Al$_{2}$In$_{4}$Te$_{3}$Se$_{3}$, two-dimensional (2D) nanosheet; PET-MAD-S 1.6 (machine-learned potential); E$_{f}$: -0.57 eV per atom
In5Al3P7As [Cm]; PBE (remark: doubtful: it includes the strain energy of another functional's geometry); E$_{f}$: -0.35 eV per atom
tetragonal HfZrTi$_{2}$O$_{8}$ [I$\bar{4}$], neutral V$_{\mathrm{Ti}}$ (site 2 of 2), 24-atom supercell; PBEsol; net spin magnetization integrated over the cell: 4 μB; maximum spin magnetic moment on a single atom: 0.659 μB
rhombohedral InAlO$_{3}$ [R3c]; PBE; Voigt–Reuss–Hill shear modulus: 94.09 GPa; VRH Young's modulus: 237.8 GPa; C11: 350.9 GPa; C12: 143.4 GPa; C13: 81.40 GPa; C33: 242.3 GPa
trigonal MgZnSSe [P3m1], (11$\bar{2}$0) face, d$_{slab}$ = 12.1 Å; LDA; ionisation energy: 6.11 eV
hexagonal InCu$_{2}$Sb [P$\bar{6}$m2]; PET-OMat-S (machine-learned potential) (remark: without LO-TO splitting); highest Γ-point phonon frequency: 222 cm⁻¹
zuktamrurite (FeP$_{2}$), (010) face, d$_{slab}$ = 11.3 Å; PET-OMat-S (machine-learned potential); E$_{surf}$: 1.67 J m-2
rock-salt SnSe [Fm$\bar{3}$m], (110) face, d$_{slab}$ = 18.9 Å; PET-OMAD-S (machine-learned potential); E$_{surf}$: 0.40 J m-2
rhombohedral Pb$_{2}$CGe [R3m], (11$\bar{2}$0) face, d$_{slab}$ = 8.2 Å; PBE (remark: doubtful: the cells may differ in a second way, such as a distortion that only some of them made, so their differences needn't come from the stated change); density of states N(E) averaged over approximately E$_{F}$ ± 0.2 eV: 0.399 states/eV per atom
tetragonal ZrGeO$_{4}$ [I$\bar{4}$m2], (100) face, d$_{slab}$ = 3.9 Å; HSE06@PBE; calculated E$_{g}$^dir: 4.934 eV
monoclinic Lu$_{2}$TaNbO$_{8}$ [P2]; r2SCAN0; calculated largest E$_{g}$ near the Fermi energy: 6.284 eV; calculated electronic gap between occupied and empty levels: 6.284 eV
inverse perovskite Sc$_{3}$InN; r2SCAN; K$_{0}$: 113 GPa